Computed values

crystal & space group & method & shear modulus G [GPa] & Young's modulus of elasticity [GPa] & Poisson's ratio (μ) & ρ [g/cm3] & bulk modulus B [GPa] & universal anisotropy & measured \\
\hline
NaSb$_3$F$_{10}$ & #173 & DFT-r2SCAN & 11.9 & 30.4 & 0.27 & 4.29 & 19.6 & 0.82 & density 4.23 g/cm³ (measured density) \\
K$_3$AlF$_6$ & #225 & DFT-r2SCAN & 13.8 & 37.7 & 0.36 & 2.75 & 46.2 & 9.4 & - \\
LiGa & Fd-3m & DFT-r2SCAN & 44.0 & 103 & 0.17 & 4.33 & 51.1 & 0.83 & - \\
Ca2Pd4SnSb3 & P-4m2 & DFT-r2SCAN & 16.7 & 46.9 & 0.41 & 7.34 & 83.8 & 0.27 & - \\
TiFe2Co & F-43m & DFT-r2SCAN & 88.1 & 224 & 0.27 & 7.39 & 162 & 0.36 & - \\
RbVO$_3$ & #57 & DFT-r2SCAN & 13.6 & 35.4 & 0.30 & 3.56 & 28.2 & 2.4 & bulk modulus 42.9 GPa (single crystal, linear P-V fit, diamond-anvil single-crystal XRD) \\
HfZr3Rh2 & P4mm & DFT-r2SCAN & 55.9 & 149 & 0.33 & 9.54 & 144 & 0.13 & - \\
Y$_3$Sc$_2$S$_7$ & #8 & DFT-r2SCAN & 45.9 & 117 & 0.27 & 3.78 & 85.7 & 0.31 & - \\
DyZnPO & #166 & DFT-r2SCAN & 63.3 & 160 & 0.26 & 6.98 & 111 & 0.09 & - \\
SrCu$_3$S$_3$ & #148 & DFT-r2SCAN & 28.1 & 74.0 & 0.32 & 4.64 & 67.3 & 0.57 & - \\
ScNi4Ga & F-43m & DFT-r2SCAN & 61.9 & 166 & 0.34 & 7.71 & 171 & 0.27 & - \\
TiCrIr2B2 & P-62m & DFT-r2SCAN & 158 & 395 & 0.25 & 12.4 & 266 & 0.25 & - \\